Computed values

We ran M06-SX on ordered SnSe0.75S0.25 [Cm] (remark: doubtful: it includes the strain energy of another functional's geometry) and found that its excess enthalpy over a mechanical mixture of Cmcm SnSe and Cmcm SnS is -0.857 meV atom⁻¹.